Simulation summary

When Sn2Ba3As4 (P2_1/c) (uniaxial [001] strain of +3.6%, laterally clamped) is calculated with DFT (LDA), the mean distance to the nearest neighbour is 2.840 Å, the shortest distance from Sn to its first shell of neighbours is 2.592 Å and the longest distance from Sn to its first shell of neighbours is 2.810 Å.

We ran DFT-PBEsol on Sn4Cu2AuCo (P2/m) ((001) biaxial strain, ε∥ = -3%, ε⊥ = 0) and found that its mean distance to the nearest neighbour is 2.547 Å, its shortest distance from Au to its first shell of neighbours is 2.510 Å and its longest distance from Au to its first shell of neighbours is 2.729 Å.

When Ti2CoSi (F-43m) (+2% biaxial strain in the (001) plane) is calculated with MACE-MPA-0 (machine-learned potential), the energy relative to the unstrained cell is 4.919 meV/atom and the mean in-plane stress, positive in tension is 2.938 GPa.

We ran DFT-PBEsol on NiPtCoMn (Pmmm) ((001) biaxial strain, ε∥ = +3%, ε⊥ = 0) and found that its mean Fermi velocity is 2.726 10⁵ m/s and its largest spin moment on one atom is 3.187 μB.

We ran DFT-PBEsol on Mn2PBr (R3m) (at 2 GPa) (remark: not the ground state) and found that its net magnetic moment is 1.69 μB per atom.

When Zr2CN (R-3m) is calculated with DFT-PBE, the lattice constant a is 3.292 Å, the lattice constant c is 16.14 Å, the density is 6.857 g/cm³, the mean distance to the nearest neighbour is 2.324 Å, the shortest distance from Zr to its first shell of neighbours is 2.320 Å and the longest distance from Zr to its first shell of neighbours is 2.337 Å.

We ran DFT-PBE on ordered Cd0.5Mg0.5S0.5Se0.5 (P3m1) and found that its calculated smallest direct gap is 1.201 eV.

We ran DFT-PBEsol on Al7Ni (C2/m) (remark: doubtful: the k-mesh, or the interpolation on it, may be too coarse) and found that its density of states within about 0.2 eV of the Fermi level is 0.408 states/eV per atom.